Formula & Space group & Case & Theory & Calculated lowest direct bandgap [eV] \\
\hline
ZnGeO$_{2}$ & Cmc2$_{1}$, #36 & at 1.5 GPa & HSE06@PBE & 3.071 \\
ScInN2 & R-3m & - & r²SCAN & 1.922 \\